crystal; symmetry; theory; calculated bandgap [eV]
AgCeSi2; Cmcm; DFT-HSE06; 0.00